Simulation summary

[r2SCAN+rVV10] melt-quenched amorphous As13S31Se56 (remark: a learned potential made the glass; this method failed its lab check; its conductivities tend to be low): vibrational thermal conductivity at 100 K in the Allen–Feldman model = 0.123 W/m-K, vibrational thermal conductivity at 150 K in the Allen–Feldman model = 0.128 W/m-K, vibrational thermal conductivity at 200 K in the Allen–Feldman model = 0.131 W/m-K, vibrational thermal conductivity at 250 K in the Allen–Feldman model = 0.132 W/m-K, vibrational thermal conductivity at 400 K in the Allen–Feldman model = 0.133 W/m-K, vibrational thermal conductivity at 500 K in the Allen–Feldman model = 0.134 W/m-K
[r2SCAN+rVV10] melt-quenched amorphous As19Se47Te34 (remark: a learned potential made the glass; this method failed its lab check; its conductivities tend to be low): vibrational thermal conductivity at 600 K in the Allen–Feldman model = 0.138 W/m-K
[r2SCAN+rVV10] amorphous Si55Al45 oxynitride with 38% N (remark: a learned potential made the glass; this method failed its lab check; its conductivities tend to be low): vibrational thermal conductivity at 600 K in the Allen–Feldman model = 1.57 W/m-K
[r2SCAN+rVV10] melt-quenched amorphous Ag5Sb45Se50 (remark: a learned potential made the glass; this method failed its lab check; its conductivities tend to be low): vibrational thermal conductivity at 600 K in the Allen–Feldman model = 0.171 W/m-K